DFT results

## cubic gold silver antimonide AuAgSb(110) slab (F4̄3m, No. 216), slab thickness = 18.2 Å
MGGAC results
density of states within about 0.2 eV of the Fermi energy: 0.396 states/eV per atom

## monoclinic InAu₂SbBi₂ (Cm, No. 8)
MACE-MPA-0 (machine-learned potential) results
incompressibility: 53 GPa

## tetragonal intermetallic Pd₂InGa (P4/mmm, No. 123), Si_In, 1 out of 8
DFT-r2SCAN results
energy of substitution: 1.06 eV

## triclinic Y₆Li₂Cu₁₀Sn₃Ge₉ (P1, No. 1), near pair
DFT-r2SCAN results
density of states within about 0.4 eV of the Fermi energy: 0.304 states/eV per atom
pair interaction energy E_int (negative values indicate attraction): -0.076 eV